DFT results

compound  space group  system  method  remark  result
1T-NbS2  -  -  TPSS  -  density of states within about 0.2 eV of the Fermi level 0.602 states/eV per atom; mean Fermi velocity 4.476 10⁵ m/s
Ag2NiO2Se2Sr2  I4/mmm, no. 139  -  DFT-HSE06  doubtful  calculated band gap 0.53 eV
Ba3Cu2O5S2Sc2  I4/mmm, no. 139  +1% biaxial strain parallel to (110), zero out-of-plane strain  DFT-PBEsol  -  hole mass (harmonic mean over directions) 1.173 m_e; energy relative to the unstrained cell 1.863 meV/atom; mean in-plane stress, positive in tension 2.084 GPa
Ce2Ir3PdSi4  P-4m2, no. 115  -  SevenNet-0 (machine-learned potential)  -  bulk modulus 161 GPa
Br6Cs2HgPd  I4/mmm, no. 139  uniaxially strained by -1% along [100]  DFT-r2SCAN  -  calculated smallest direct gap 1.183 eV
CFeGaZr2  P4/mmm, no. 123  -  DFT-HSE06  not the ground state  density of states within about 0.2 eV of the Fermi level 0.260 states/eV per atom; spin polarisation near the Fermi level 43.20 %; largest spin moment on one atom 2.844 μB
CoCuTi  I4mm, no. 107  -  DFT-r2SCAN  doubtful: it includes the strain energy of another functional's geometry  energy relative to the Cmcm structure 11.24 meV/atom
Ni5Cu7  Cmmm  -  DFT-PBEsol  -  volume 10.9 Å³ per atom